AgCs$_4$I$_3$ (space group Cmmm), tellurium substitutional on iodine (TeI) (site 2 of 2), 1-in-12 replacement by r2SCAN => energy of substitution 2.50 eV